First-principles data

Nb₅Sb (space group Cmmm)
functional: PET-OMat-S (machine-learned potential)
remark: without LO-TO splitting
top zone-centre optical mode: 235 cm^-1